DFT results

| formula | case | method | remark | total energy relative to the wurtzite structure [meV per formula unit] |
|---|---|---|---|---|
| rock salt AlN with Li on 16.7% of the cation sites and Ta on 16.7% of the cation sites | stress-free, one quasi-random Al32Li8Ta8N48 cell | r2SCAN+rVV10 | this method missed its lab check | -18.0 |